Computed values

ordered In$_{0.6}$Ga$_{0.4}$P$_{0.8}$As$_{0.2}$ [I$\bar{4}$m2, #119], at 1.5 gigapascals
functional: r²SCAN
electron effective mass: 0.09 electron masses

Ca$_{2}$Ga$_{3}$Pd [Fmmm, #69]
functional: GGA-PBEsol
density of states within about 0.4 eV of the Fermi level: 0.481 states/eV per atom

Fe5Pb [P4/mmm], spins ferromagnetic
functional: HSE
density of states within about 0.4 eV of the Fermi level: 0.487 states/eV per atom
spin polarisation near the Fermi level: -49.88 %
largest spin moment on one atom: 3.090 μB

CoHf$_{3}$Sb$_{2}$Ti$_{3}$ [P$\bar{6}$2m, #189], fixed Hf$_{3}$Zr$_{3}$CoSb$_{2}$ cell
functional: r²SCAN
density of states within about 0.2 eV of the Fermi level: 0.818 states/eV per atom
shear modulus (Hill average): 53.85 GPa
Young's modulus (Hill average): 133.2 GPa
elastic constant C11: 167.2 GPa
elastic constant C12: 70.57 GPa
elastic constant C13: 40.16 GPa

O$_{8}$Si$_{2}$SnZr [I$\bar{4}$, #82], biaxial ε$_{∥}$ = +3%, (001) plane
functional: HSE
calculated band gap: 4.40 eV

Cs3KAg2P2 [Pm]
functional: PET-MAD-S 1.6+D3(BJ) (machine-learned potential)
bulk modulus: 22 GPa

B$_{4}$CoCr$_{6}$Fe [Amm2, #38], biaxial ε$_{∥}$ = -1.6%, (001) plane
functional: PET-OMat-S (machine-learned potential)
volume: 9.0 Å³ per atom

As$_{4}$BIn$_{3}$ [Cm, #8]
functional: GGA-PBEsol
volume: 23.9 Å³ per atom

MnNb$_{2}$Se$_{4}$ [C2/m, #12], spins antiparallel between neighbouring (010) planes
functional: GGA-PBEsol
density: 6.926 g/cm³
mean distance to the nearest neighbour: 2.559 Å

CoCu$_{7}$ [P2/m, #10]
functional: EAM (force field)
volume: 11.7 Å³ per atom

Ni3In [Pm-3m]
functional: PBEsol+SOC
magnetic moment: 0.18 μB per atom

AgAuPdSn$_{2}$ [P3m1, #156]
functional: SCAN+rVV10
volume: 20.1 Å³ per atom

Mn$_{2}$Pt$_{3}$ [I4/mmm, #139]
functional: revTPSS
remark: not the ground state; doubtful: it includes the strain energy of another functional's geometry
formation energy: -0.31 eV per atom

Mg$_{7}$Pd$_{2}$Y$_{3}$ [R$\bar{3}$m, #166]
functional: MACE-MPA-0 (machine-learned potential)
formation energy: -0.29 eV per atom

InNTi$_{2}$ MAX phase, -0.8% [1$\bar{1}$00] uniaxial strain
functional: GGA-PBEsol
volume: 14.0 Å³ per atom

ClErLa$_{2}$O$_{4}$ [P4/mmm, #123]
functional: GGA-PBEsol
remark: not the ground state; doubtful: the run may have ended in a false, metastable or unconverged electronic or spin state
density of states within about 0.2 eV of the Fermi level: 0.772 states/eV per atom
spin polarisation near the Fermi level: -100 %